DFT results

atomic F adsorbed on Al-terminated NiAl(100) / rev-vdW-DF2 (remark: this method missed its lab check on binding energies) / harmonic ΔG_ads at 200 °C, 10 Pa -5.04 eV / harmonic ΔG_ads at 300 °C, 10 Pa -4.84 eV / harmonic ΔG_ads at 400 °C, 10 Pa -4.64 eV
Mg at the Rh(111)/TiN(111) coincidence interface with N-terminated TiN, 1 solute per 1.00 nm², 16:13 surface unit cell match, twist angle 13.9°, TiN strain -0.4% and -0.4% / r2SCAN (remark: not checked against measurements; an idealized interface, with no sites tried inside the TiN; the host has moments that may be an artifact) / surface segregation energy, substitutional solute in bulk Rh to the Rh fracture surface, negative if bound -0.74 eV
monoclinic hafnia, Zr replacing Hf complexed with Si replacing Hf, charge 0, atom: Si with 4 O at 1.64 to 1.73 Å, part of the defect / HSE06 ΔSCF on r2SCAN geometries (remark: such values missed their lab check; the frozen core may make Si's shifts 10 to 20% too large) / Si 2p BE shift referenced to the silicon-on-hafnium defect with charge 0 -0.03 eV
amorphous Ga-Zn oxide (Ga:Zn = 5:1), Ga atom (bonded to 4 O at 1.81 to 1.86 Å) (the higher in coupling of 2 such), defect-free, quenched sample 4 / LAK on r2SCAN geometries (remark: such values missed their lab check; a learned potential made the glass) / gallium-71 quadrupolar coupling C_Q -19.1 MHz